{"formula": "XeF₂ on aminated m-HfO₂(001) (3.8 bridging NH₂ and 3.8 bridging OH per nm²)", "case": "coverage 0.95 per nm², reacted: split into Xe (unbound) and 2 × F (on Hf), 2 Xe-F bonds opened", "xc": "ωB97M-V//r2SCAN+rVV10", "remark": "not checked against measurements; the surface is metastable, as it has a lower form; other products may be lower", "adsorption energy of the reacted state relative to the gas-phase molecule (negative if exothermic) [eV]": -3.76}
{"formula": "GaEt3 adsorbed on bare Cu2O(111)", "case": "coverage 0.81 per nm², reacted: split into GaC4H10 (on O) and CuC2H5O (with CuO from the surface, unbound), 1 Ga-C bond opened", "xc": "ωB97M-V//r2SCAN+rVV10", "remark": "not checked against measurements; other products may be lower", "adsorption energy of the reacted state relative to the gas-phase molecule (negative if exothermic) [eV]": -2.54}